First-principles data

Task: estimate the r2SCAN result for an In-on-Si substitution in tetragonal Ta2Si [I4/mcm, tetragonal] (doped with 12.5% indium).
Answer: density of electronic states g(E) within roughly 0.4 eV on either side of the Fermi level 0.555 states/eV per atom

Q: What does r2SCAN give for orthorhombic Fe5Si3 [Cmmm, orthorhombic]?
A: The density of electronic states g(E) within roughly 0.4 eV on either side of the Fermi level is 0.406 states/eV per atom, the spin polarisation near the Fermi level is 47.17 %, the maximum atom-resolved spin moment is 2.870 μ_B and the orbital moment m_orb of the most strongly magnetic element is 0.006 μ_B.
Experimentally, Fe5Si3 (D8_8 (Mn5Si3 type), P63/mcm) has an ordered moment of 1.55 μB (for Fe, 0 K, 6g site).

Task: estimate the r2SCAN+D3(BJ) result for monoclinic ZrNbSn2Te8 [Pm, monoclinic].
Answer: density of electronic states g(E) within roughly 0.4 eV on either side of the Fermi level 0.421 states/eV per atom

Q: What does r2SCAN+SOC give for tetragonal Ag9Al2Sn [P4/mmm, tetragonal]?
A: The density of electronic states g(E) within roughly 0.4 eV on either side of the Fermi level is 0.282 states/eV per atom.